DFT results

HfO2 [Pca21], nearest-neighbor C_O–Mg_Hf pair, charge +1, spin 1/2, on the O site with 3 Hf at a mean 2.10 Å, about C1 symmetry, nucleus: Hf with 7 O at 2.10 to 2.29 Å, 2.99 Å from the atom with the most spin
functional: HSE
remark: the electron may be partly the host's own
Voronoi atomic spin population ρ: 0.011 electrons
s-projected spin magnetization within the atom's PAW sphere: 0.001 electrons
p contribution to the site's PAW-sphere spin magnetisation: 0.001 electrons
d-orbital spin population in the atom's PAW sphere: 0.009 electrons